{"compound": "tetragonal Al2Os2NdB", "space_group": "P4/mmm", "method": "DFT-PBEsol", "average distance from each atom to its closest neighbor [Å]": 2.356, "a-axis length [Å]": 4.187}
{"compound": "cubic Cu2Ni6C", "space_group": "Fm-3m", "system": "at the lattice parameters of Ni6Zn2C", "method": "DFT-r2SCAN", "average distance from each atom to its closest neighbor [Å]": 2.013, "average of the 12 shortest interatomic distances from the Cu site [Å]": 2.555}
{"compound": "tetragonal Cd2K3Cl7", "space_group": "I4/mmm", "system": "at the lattice parameters of Rb3Cd2Cl7", "method": "DFT-HSE06", "average distance from each atom to its closest neighbor [Å]": 2.807, "K-site bond distance averaged over the first neighbor shell [Å]": 3.612}
{"compound": "cubic PdCoSi", "space_group": "F-43m", "system": "at the lattice parameters of IrPdSi", "method": "DFT-r2SCAN", "average distance from each atom to its closest neighbor [Å]": 2.440, "average of the 4 shortest interatomic distances from the Co site [Å]": 2.440}
{"compound": "MgHgO2", "space_group": "Pmmn", "method": "DFT-r2SCAN", "remark": "doubtful: two programs disagree under PBEsol", "average distance from each atom to its closest neighbor [Å]": 2.104, "lattice parameter b [Å]": 4.173, "lattice constant c [Å]": 7.410, "average of the 6 shortest interatomic distances from the Hg site [Å]": 2.566}
{"compound": "Zr3V3C5N", "space_group": "P4/mmm", "system": "on the lattice of Ti3V3C5N", "method": "DFT-r2SCAN", "average distance from each atom to its closest neighbor [Å]": 2.100, "average of the 6 shortest interatomic distances from the Zr site [Å]": 2.112}
{"compound": "cubic AlSc2Mg", "space_group": "Fm-3m", "system": "at the lattice parameters of MgY2Al", "method": "DFT-r2SCAN", "average distance from each atom to its closest neighbor [Å]": 3.191, "average of the 8 shortest interatomic distances from the Sc site [Å]": 3.191}
{"compound": "cubic RhPdYMg", "space_group": "F-43m", "system": "at the lattice parameters of MgYPdAg", "method": "DFT-r2SCAN", "average distance from each atom to its closest neighbor [Å]": 2.963, "average of the 8 shortest interatomic distances from the Rh site [Å]": 2.963}
{"compound": "tetragonal InSrBa2C", "space_group": "P4/mmm", "system": "at the lattice parameters of Ba2SrInO", "method": "DFT-r2SCAN", "average distance from each atom to its closest neighbor [Å]": 2.891, "average of the 6 shortest interatomic distances from the C site [Å]": 2.708}
{"compound": "LaAuGa6", "space_group": "P4/mmm", "system": "+2% biaxial strain in the (100) plane, other dimensions held", "method": "DFT-r2SCAN", "average distance from each atom to its closest neighbor [Å]": 2.690, "minimum first-shell coordination distance d_min of Au [Å]": 2.657, "d_max from Au to its first coordination shell [Å]": 2.683}
{"compound": "cubic AuRb2Cl", "space_group": "Fm-3m", "system": "at the lattice parameters of Cs2AuCl", "method": "DFT-HSE06", "average distance from each atom to its closest neighbor [Å]": 3.720, "average of the 8 shortest interatomic distances from the Rb site [Å]": 3.720}
{"compound": "trigonal ZnMg2O3", "space_group": "P-3m1", "system": "at the lattice parameters of Mg2CdO3", "method": "DFT-r2SCAN", "average distance from each atom to its closest neighbor [Å]": 2.185, "average of the 6 shortest interatomic distances from the Zn site [Å]": 2.212}
{"compound": "tetragonal HgK2SiSe4", "space_group": "I-42m", "system": "uniaxial strain ∥ [001]: +2.4%, transverse dimensions constant", "method": "DFT-r2SCAN", "average distance from each atom to its closest neighbor [Å]": 2.624, "minimum first-shell coordination distance d_min of K [Å]": 3.348, "d_max from K to its first coordination shell [Å]": 4.014}
{"compound": "tetragonal NiLiMg2", "space_group": "P4/mmm", "system": "at the lattice parameters of Mg2PdNi", "method": "DFT-r2SCAN", "average distance from each atom to its closest neighbor [Å]": 2.682, "average of the 14 shortest interatomic distances from the Li site [Å]": 2.859}
{"compound": "cubic SnY3C", "space_group": "Pm-3m", "system": "at the lattice parameters of Y3PbC", "method": "DFT-PBEsol", "average distance from each atom to its closest neighbor [Å]": 2.629, "average of the 12 shortest interatomic distances from the Sn site [Å]": 3.434}
{"compound": "Zr4InB2Se", "space_group": "P-6m2", "system": "on the lattice of Zr4InC2Se", "method": "DFT-r2SCAN", "average distance from each atom to its closest neighbor [Å]": 2.503, "average of the 6 shortest interatomic distances from the B site [Å]": 2.362}
{"compound": "orthorhombic AlGa3P2Sb2", "space_group": "Cmm2", "system": "uniaxial strain ∥ [001]: +4.5%, transverse dimensions constant", "method": "DFT-HSE06", "average distance from each atom to its closest neighbor [Å]": 2.506, "minimum first-shell coordination distance d_min of P [Å]": 2.453, "d_max from P to its first coordination shell [Å]": 2.470}
{"compound": "rhombohedral BiAs3S2Te4", "space_group": "R3m", "system": "at the lattice parameters of BiSb3S2Te4", "method": "r²SCAN+D3(BJ)", "average distance from each atom to its closest neighbor [Å]": 2.842, "As-site bond distance averaged over the first neighbor shell [Å]": 2.905}
{"compound": "trigonal GaGeP", "space_group": "P3m1", "system": "+1.5% [0001]/[11-20] shear strain", "method": "DFT-HSE06", "average distance from each atom to its closest neighbor [Å]": 2.369, "minimum first-shell coordination distance d_min of Ge [Å]": 2.351, "d_max from Ge to its first coordination shell [Å]": 2.473}
{"compound": "MoRh2Zn", "space_group": "I4/mmm", "system": "on the lattice of TaRh2Zn", "method": "DFT-r2SCAN", "average distance from each atom to its closest neighbor [Å]": 2.681, "average of the 12 shortest interatomic distances from the Mo site [Å]": 2.752}
{"compound": "NbPt", "space_group": "P4/nmm", "system": "on the lattice of WPt", "method": "DFT-r2SCAN", "average distance from each atom to its closest neighbor [Å]": 2.744, "average of the 12 shortest interatomic distances from the Nb site [Å]": 2.826}
{"compound": "monoclinic SnHgAu2SSe3", "space_group": "Cm", "system": "at the lattice parameters of Ag2HgSnSSe3", "method": "DFT-PBEsol", "remark": "doubtful", "average distance from each atom to its closest neighbor [Å]": 2.491}
{"compound": "tetragonal FeMn2Si", "space_group": "P4/mmm", "system": "at the lattice parameters of Mn2FeZn", "method": "DFT-PBEsol", "average distance from each atom to its closest neighbor [Å]": 2.472, "average of the 14 shortest interatomic distances from the Si site [Å]": 2.635}
{"compound": "monoclinic ZnMg3SeTe3", "space_group": "Cm", "system": "biaxially strained by +1.5% in the (100) plane, cell otherwise fixed", "method": "DFT-HSE06", "average distance from each atom to its closest neighbor [Å]": 2.670, "minimum first-shell coordination distance d_min of Se [Å]": 2.552, "d_max from Se to its first coordination shell [Å]": 2.673}
{"compound": "Y3SbSe2", "space_group": "Immm", "system": "on the lattice of Y3SbTe2", "method": "DFT-r2SCAN", "average distance from each atom to its closest neighbor [Å]": 3.072, "average of the 6 shortest interatomic distances from the Se site [Å]": 3.083}
{"compound": "tetragonal AlMo2Sb3", "space_group": "P-4m2", "system": "at the lattice parameters of Nb2AlSb3", "method": "DFT-r2SCAN", "average distance from each atom to its closest neighbor [Å]": 2.819, "average of the 9 shortest interatomic distances from the Mo site [Å]": 2.901}
{"compound": "tetragonal MgCaSF2", "space_group": "P4mm", "system": "at the lattice parameters of SrMgSF2", "method": "DFT-r2SCAN", "average distance from each atom to its closest neighbor [Å]": 2.231, "average of the 8 shortest interatomic distances from the Ca site [Å]": 2.759}
{"compound": "rhombohedral AuFeF6", "space_group": "R-3", "system": "at the lattice parameters of RuAuF6", "method": "DFT-r2SCAN", "average distance from each atom to its closest neighbor [Å]": 1.944, "average of the 6 shortest interatomic distances from the Fe site [Å]": 1.918}
{"compound": "orthorhombic LuGeNO2", "space_group": "Imma", "system": "at the lattice parameters of LaGeNO2", "method": "DFT-r2SCAN", "average distance from each atom to its closest neighbor [Å]": 2.055, "average of the 11 shortest interatomic distances from the Lu site [Å]": 2.713}
{"compound": "orthorhombic Al3ScN4", "space_group": "Amm2", "system": "uniaxial strain ∥ [010]: -2.4%, transverse dimensions constant", "method": "DFT-r2SCAN", "average distance from each atom to its closest neighbor [Å]": 1.897, "minimum first-shell coordination distance d_min of Sc [Å]": 2.011, "d_max from Sc to its first coordination shell [Å]": 2.042}
{"compound": "A15 PtTi3", "system": "biaxially strained by +2% in the (111) plane, cell otherwise fixed", "method": "DFT-r2SCAN", "average distance from each atom to its closest neighbor [Å]": 2.614, "minimum first-shell coordination distance d_min of Pt [Å]": 2.821, "d_max from Pt to its first coordination shell [Å]": 2.869}
{"compound": "cubic Ni4AlSb", "space_group": "F-43m", "system": "at the lattice parameters of MgNi4Sb", "method": "DFT-r2SCAN", "average distance from each atom to its closest neighbor [Å]": 2.538, "average of the 16 shortest interatomic distances from the Al site [Å]": 2.853}